When Ga2GeS in I-42d is calculated with Boltzmann equation in r²SCAN, the fractional contribution of intermode tunnelling to κph at T = 300 K from the phonon Boltzmann equation in r2SCAN is 2.29 %, the anisotropy factor κ_lat(max)/κ_lat(min) at T = 300 K from the BTE with the r2SCAN meta-GGA is 1.01, the minimum over directions of the lattice thermal conductivity κl at 300 K from r2SCAN Boltzmann transport is 9.29 W m-1 K-1, the mean phonon Γ/ω at 300 K (r2SCAN BTE) is 1.60 % and the r²SCAN-calculated mean κph at 300 K is 9.3 W m-1 K-1.
We ran G0W0 with spin-orbit coupling on zinc-blende GeSi and found that its computed band-gap energy is 1.19 eV. When Si0.5Ge0.5 (alloy, amorphous) is measured, the optical gap is 1.43 eV (film, hydrogenated a-Si,Ge:H, about 50 at.% Ge, magnetron sputtered, Tauc plot).
We ran Boltzmann equation in r²SCAN on orthorhombic NaScSnO₄ in Pmc2₁ and found that its fractional contribution of intermode tunnelling to κph at T = 300 K from the phonon Boltzmann equation in r2SCAN is 7.61 %, its anisotropy factor κ_lat(max)/κ_lat(min) at T = 300 K from the BTE with the r2SCAN meta-GGA is 3.31, its minimum over directions of the lattice thermal conductivity κl at 300 K from r2SCAN Boltzmann transport is 3.69 W m-1 K-1, its mean phonon Γ/ω at 300 K (r2SCAN BTE) is 1.73 % and its r²SCAN-calculated mean κph at 300 K is 6.68 W m-1 K-1.
We ran DFT (r2SCAN) on the (103) surface of Sr2Cu3O4Cl2 in I4/mmm and found that its surface energy per unit area is 0.68 J/m^2.